DFT results

Compound & System & Theory & Remark & Photon energy of vertical emission on electron capture at charge 0, if radiative [eV] & E_opt (vertical), electron photoionization to the conduction band from charge -1 [eV] & Vertical transition energy for radiative hole capture, initial charge state -1 [eV] & Vertical photoionization energy for hole emission from charge state 0 [eV] \\
\hline
2H-aluminium nitride & substitutional sodium impurity at the aluminum site, total magnetic moment 2 μB for q = 0 and 1 μB for q = -1, metastable configuration at q = -1 & DFT (r2SCAN) & such energies were too low in their lab check & 3.54 & 4.36 & 0.55 & 1.36 \\